First-principles data

Crystal	Space group	Theory	Result	experimental value
BaO2Zn	P3_121	DFT (r2SCAN)	cell length a 5.880 Å; lattice parameter c 6.729 Å; density 5.803 g/cm³; mean nearest-neighbour (NN) spacing 2.105 Å	a = 5.927 Å (hexagonal, distorted low-quartz type)
Ca3S2SrTe2	Cmmm	DFT (r2SCAN)	cell length a 8.666 Å; b-axis length 12.44 Å; lattice parameter c 4.333 Å; density 3.749 g/cm³; mean nearest-neighbour (NN) spacing 3.048 Å; distance from strontium to the closest atom in its first coordination shell 3.110 Å	-
F2Zr	R3m	HSE06+D3	cell length a 3.070 Å; lattice parameter c 15.38 Å; density 5.128 g/cm³; mean nearest-neighbour (NN) spacing 2.238 Å; average distance from Zr to its 6 nearest neighbors 2.238 Å	-
MoS3TeW	P3m1	r²SCAN+D3(BJ)	cell length a 3.255 Å; lattice parameter c 12.78 Å; density 7.134 g/cm³; mean nearest-neighbour (NN) spacing 2.463 Å	-